DFT results

DFT-r2SCAN gives orthorhombic Ca3Pt2Si2 [Pbcm] a ρ_calc of 6.29 g/cm³, a formation energy ΔEcp relative to the most competing phases of -12 meV/atom, a cohesive energy Ec of 4.84 eV per atom and a total density of states (TDOS) at EF of 0.35 per eV per atom.

r²SCAN+rVV10 gives YBiTe3 [R3m] a ρ_calc of 6.55 g/cm³, a formation energy ΔEcp relative to the most competing phases of 26 meV/atom and a cohesive energy Ec of 3.83 eV per atom. In the lab, YBiTe3 (Bi2Te2S type, R-3m) shows a density of 6.7 g/cm³ (X-ray density).

r²SCAN+rVV10 predicts that zinc-blende magnesium selenide has a ρ_calc of 3.29 g/cm³, a formation energy ΔEcp relative to the most competing phases of 24 meV/atom and a cohesive energy Ec of 3.71 eV per atom. As measured, MgSe (phase not stated) has a density of 4.21 g/cm³ and a cohesive energy of 662 kJ/mol (heats of formation).

r²SCAN+rVV10 predicts that monoclinic XeNO3F (xenon(II) fluoride nitrate) [P21/c] has a ρ_calc of 3.72 g/cm³, a formation energy ΔEcp relative to the most competing phases of 175 meV/atom and a cohesive energy Ec of 2.56 eV per atom.

r²SCAN+U predicts that triclinic PdV2O6 [P-1] has a ρ_calc of 4.83 g/cm³ and a formation energy ΔEcp relative to the most competing phases of 70 meV/atom.

DFT-r2SCAN predicts that ZrWSi [Pnma] has a ρ_calc of 9.97 g/cm³, a formation energy ΔEcp relative to the most competing phases of -26 meV/atom, a cohesive energy Ec of 6.79 eV per atom and a total density of states (TDOS) at EF of 0.36 per eV per atom.

DFT-r2SCAN predicts that Rb2AlF5 [P4/mmm] has a ρ_calc of 3.37 g/cm³, a formation energy ΔEcp relative to the most competing phases of -7 meV/atom and a cohesive energy Ec of 4.70 eV per atom.

r²SCAN+rVV10 predicts that triclinic WSb3C8N8H20F24 [P1] has a ρ_calc of 3.04 g/cm³, a formation energy ΔEcp relative to the most competing phases of 143 meV/atom and a cohesive energy Ec of 4.18 eV per atom.

r²SCANh gives Sr16Ge7O28(CO4) [P1] a ρ_calc of 4.98 g/cm³ and a formation energy ΔEcp relative to the most competing phases of 21 meV/atom.

DFT-r2SCAN predicts that Zn24V15SbO64 [Cm] has a ρ_calc of 4.99 g/cm³, a formation energy ΔEcp relative to the most competing phases of 12 meV/atom and a cohesive energy Ec of 4.89 eV per atom.

r²SCAN+rVV10 gives monoclinic PbTeSe3 [P21/c] a ρ_calc of 6.34 g/cm³, a formation energy ΔEcp relative to the most competing phases of 53 meV/atom and a cohesive energy Ec of 2.97 eV per atom.

DFT-r2SCAN predicts that tetragonal Ca5Zn3 [I4/mcm] has a ρ_calc of 2.80 g/cm³, a formation energy ΔEcp relative to the most competing phases of -2 meV/atom, a cohesive energy Ec of 2.05 eV per atom and a total density of states (TDOS) at EF of 0.89 per eV per atom.

DFT-r2SCAN gives SrCuTe2 [P4/nmm] a ρ_calc of 5.70 g/cm³, a cohesive energy Ec of 3.52 eV per atom and a total density of states (TDOS) at EF of 0.15 per eV per atom.

r²SCAN+rVV10 gives SrBe2As2 [I4/mmm] a ρ_calc of 4.63 g/cm³, a formation energy ΔEcp relative to the most competing phases of -93 meV/atom and a cohesive energy Ec of 3.92 eV per atom.

DFT-r2SCAN predicts that triclinic K2B4O7 (dipotassium tetraborate) [P-1] has a ρ_calc of 2.50 g/cm³, a formation energy ΔEcp relative to the most competing phases of -19 meV/atom and a cohesive energy Ec of 6.13 eV per atom.

DFT-r2SCAN gives tetragonal YHfSn [P4/nmm] a ρ_calc of 8.28 g/cm³, a formation energy ΔEcp relative to the most competing phases of 17 meV/atom, a cohesive energy Ec of 5.21 eV per atom and a total density of states (TDOS) at EF of 0.57 per eV per atom.

r²SCAN+rVV10 predicts that orthorhombic Mg4Al [Immm] has a ρ_calc of 1.96 g/cm³, a formation energy ΔEcp relative to the most competing phases of 34 meV/atom, a cohesive energy Ec of 2.18 eV per atom and a total density of states (TDOS) at EF of 0.36 per eV per atom.

DFT-r2SCAN gives Pt4Cu3Ge [P4/mmm] a ρ_calc of 15.63 g/cm³, a formation energy ΔEcp relative to the most competing phases of 121 meV/atom, a cohesive energy Ec of 4.94 eV per atom and a total density of states (TDOS) at EF of 0.47 per eV per atom.

r²SCAN+rVV10 predicts that triclinic In2Te5O13 [P-1] has a ρ_calc of 6.22 g/cm³, a formation energy ΔEcp relative to the most competing phases of 10 meV/atom and a cohesive energy Ec of 4.08 eV per atom.

DFT-r2SCAN gives Ba3Cu2O5 [Immm] a ρ_calc of 6.33 g/cm³, a formation energy ΔEcp relative to the most competing phases of 26 meV/atom and a cohesive energy Ec of 4.84 eV per atom.

r²SCAN+U predicts that triclinic Ti6Nb17WO36 [P1] has a ρ_calc of 5.56 g/cm³ and a formation energy ΔEcp relative to the most competing phases of 28 meV/atom.

DFT-r2SCAN predicts that orthorhombic ordered Sr0.5Ca0.5CO3 [Pmc21] has a ρ_calc of 3.34 g/cm³, a formation energy ΔEcp relative to the most competing phases of 3 meV/atom and a cohesive energy Ec of 6.04 eV per atom.

DFT-r2SCAN gives orthorhombic Ca3LaMn2O8 [Amm2] a ρ_calc of 4.82 g/cm³, a formation energy ΔEcp relative to the most competing phases of 21 meV/atom, a cohesive energy Ec of 5.74 eV per atom and a total density of states (TDOS) at EF of 0.06 per eV per atom.

DFT-r2SCAN predicts that hexagonal Ba3SrSb2O9 [P63/m] has a ρ_calc of 5.97 g/cm³, a formation energy ΔEcp relative to the most competing phases of -39 meV/atom and a cohesive energy Ec of 5.11 eV per atom.

DFT-r2SCAN gives monoclinic Mg18Hg17BeS36 [C2] a ρ_calc of 4.84 g/cm³, a formation energy ΔEcp relative to the most competing phases of 43 meV/atom and a cohesive energy Ec of 3.01 eV per atom.

DFT-r2SCAN predicts that trigonal MnFeGe [P-3m1] has a ρ_calc of 7.74 g/cm³, a formation energy ΔEcp relative to the most competing phases of 97 meV/atom, a cohesive energy Ec of 3.98 eV per atom and a total density of states (TDOS) at EF of 0.57 per eV per atom.

rev-vdW-DF2 gives monoclinic Bi(NS2)8(AsF6)7F6 [C2/m] a ρ_calc of 2.92 g/cm³ and a formation energy ΔEcp relative to the most competing phases of 105 meV/atom.

DFT-r2SCAN predicts that ZnCoFe4O8 [R3m] has a ρ_calc of 5.36 g/cm³, a formation energy ΔEcp relative to the most competing phases of 19 meV/atom and a cohesive energy Ec of 4.99 eV per atom.

DFT-r2SCAN predicts that monoclinic Ti6N5 [C2/m] has a ρ_calc of 5.23 g/cm³, a formation energy ΔEcp relative to the most competing phases of -22 meV/atom, a cohesive energy Ec of 6.59 eV per atom and a total density of states (TDOS) at EF of 0.45 per eV per atom.

DFT-r2SCAN predicts that orthorhombic BaCl2 [Pnma] has a ρ_calc of 3.89 g/cm³, a formation energy ΔEcp relative to the most competing phases of -2876 meV/atom and a cohesive energy Ec of 4.49 eV per atom. In experiments on it, the density is 3.9 g/cm³ (given as relative density) and the cohesive energy is 305.5 kcal/mol (experimental atomization energy per formula unit).

DFT-r2SCAN predicts that tetragonal spinel Cu2GeO4 has a ρ_calc of 5.79 g/cm³, a formation energy ΔEcp relative to the most competing phases of 42 meV/atom and a cohesive energy Ec of 4.47 eV per atom.

DFT-r2SCAN gives monoclinic Gd12Ta3VO28 [C2/m] a ρ_calc of 8.27 g/cm³, a formation energy ΔEcp relative to the most competing phases of 28 meV/atom and a cohesive energy Ec of 7.12 eV per atom.